{"formula": "Σ25 (534)[11-2] symmetric tilt grain boundary in fcc Ir", "xc": "r2SCAN", "shortest Ir-Ir contact [angstrom]": 2.54}